Calculated properties

1. Zr2CuSn in P4/mmm, on the lattice of Ti2CuSn: HSE (remark: doubtful) mean Fermi speed 4.389 10⁵ m/s
2. SrCa2Ga intermetallic in P4/mmm: r²SCAN (remark: doubtful) mean Fermi speed 4.378 10⁵ m/s
3. titanium carbide (Ti2C) in P-3m1: HSE (remark: doubtful) mean Fermi speed 3.959 10⁵ m/s
4. Pd3In intermetallic in Pm-3m: rev-vdW-DF2 (remark: doubtful) mean Fermi speed 3.423 10⁵ m/s
5. HfTiMoNi intermetallic in P4mm: LDA (remark: doubtful) mean Fermi speed 3.106 10⁵ m/s
6. MoNi2Ga intermetallic in P4/mmm, keeping the MoNi2Al lattice: r²SCAN (remark: doubtful) mean Fermi speed 3.517 10⁵ m/s
7. Sn2AsS in R-3m: HSE (remark: doubtful) mean Fermi speed 7.459 10⁵ m/s
8. HfGe in Cmcm: r²SCAN (remark: doubtful) mean Fermi speed 4.626 10⁵ m/s
9. titanium indium silicide (Ti2InSi) in P4/mmm: r²SCAN (remark: doubtful) mean Fermi speed 3.630 10⁵ m/s
10. Au in R-3m: r²SCAN (remark: doubtful) mean Fermi speed 13.31 10⁵ m/s
11. yttrium rhodium carbide (YRhC2) in Amm2, uniaxial [010] strain of +1%: r2SCAN+D3(BJ)-ATM+SOC (remark: doubtful) mean Fermi speed 3.676 10⁵ m/s
12. HfPd intermetallic in P4/nmm: MS-B86bl (remark: doubtful) mean Fermi speed 2.718 10⁵ m/s
13. CdCuZn2 intermetallic in P4/mmm, keeping the AgCuZn2 lattice: r²SCAN (remark: doubtful) mean Fermi speed 14.93 10⁵ m/s
14. WTa2Pt intermetallic in P4/mmm, keeping the WMo2Pt lattice: GGA-PBEsol (remark: doubtful) mean Fermi speed 4.640 10⁵ m/s, c11 337.4 GPa
15. PdInAgCu intermetallic in P4mm, keeping the PdAuAgCu lattice: GGA-PBEsol (remark: doubtful) mean Fermi speed 7.242 10⁵ m/s
16. TaNbAu2 in P4/mmm, on the lattice of TaNbPd2: r²SCAN (remark: doubtful) mean Fermi speed 4.735 10⁵ m/s
17. NbRhAl2 intermetallic in P4/mmm: revTPSS (remark: doubtful) mean Fermi speed 4.880 10⁵ m/s
18. Y2CuIn intermetallic in P4/mmm: GGA-PBEsol (remark: doubtful) mean Fermi speed 2.909 10⁵ m/s
19. α-Ta2C, biaxially strained by +0.8% in the (11-20) plane: GGA-PBEsol (remark: doubtful) mean Fermi speed 3.974 10⁵ m/s
20. MgPt2Al intermetallic in P4/mmm: GGA-PBEsol (remark: doubtful) mean Fermi speed 9.692 10⁵ m/s
21. platinum germanide (PtGe) in P4/nmm: optB88-vdW (remark: doubtful) mean Fermi speed 7.401 10⁵ m/s
22. Ag2In intermetallic in C2/m, keeping the Mg2In lattice: r²SCAN (remark: doubtful) mean Fermi speed 11.57 10⁵ m/s
23. L12 CrPt3 in Pm-3m, +1.5% biaxial strain in the (001) plane, other dimensions held: BEEF-vdW (remark: doubtful) mean Fermi speed 2.681 10⁵ m/s
24. L12 Pt3Ag in Pm-3m: WC mean Fermi speed 4.218 10⁵ m/s